When interstitial H near the interface of pseudomorphic Al0.25Ga0.75N on GaN(0001) (5.0 Å into the Al0.25Ga0.75N from interface 1, the Ga face, (0001), of GaN against Al0.25Ga0.75N, bonded to 1 N at charge +1, bonded to 1 Al + 2 Ga at charge -1) is calculated with HSE (remark: one site in one model; a metastable level; this method missed its lab check), the ε(0/-1) − E$_{VBM}$, GaN is 1.97 eV, the E$_{C}$ − E$_{t}$ (0/-1, GaN) is 1.24 eV, the ε(0/-1) − E$_{VBM}$, Al$_{0.25}$Ga$_{0.75}$N is 2.14 eV and the E$_{C}$ − E$_{t}$ (0/-1, Al$_{0.25}$Ga$_{0.75}$N) is 1.58 eV.
When an O vacancy near the SiO$_{2}$/polar-GaN interfaces (0.7 Å into the amorphous SiO2 from interface 1, the Ga face, (0001), of GaN against SiO2) is calculated with r²SCAN (remark: one site in one model; one charge is only metastable; the same calculation in HSE06 missed its lab check), the ε(0/-1) − E$_{VBM}$, GaN is 2.66 eV.
When a Ga vacancy near the interface of Al2O3 on GaN(0001) (4.2 Å into the GaN from interface 2, the N face, (000-1), of GaN against Al2O3, at a site bonded to 4 N) is calculated with HISS (remark: one site in one model; the same calculation in HSE06 missed its lab check), the ε(0/-1) − E$_{VBM}$, GaN is 1.82 eV, the ε(-1/-2) − E$_{VBM}$, GaN is 2.24 eV and the ε(-2/-3) − E$_{VBM}$, GaN is 2.63 eV.
We ran r²SCAN on an N DB with three Ga back bonds near the Si$_{3}$N$_{4}$/GaN interfaces on the polar faces (1.1 Å into the GaN from interface 2, the N face, (000-1), of GaN against Si3N4) (remark: one site in one model; the same calculation in HSE06 failed its lab check on Si and SiC) and found that its ε(0/-1) − E$_{VBM}$, GaN is 0.87 eV.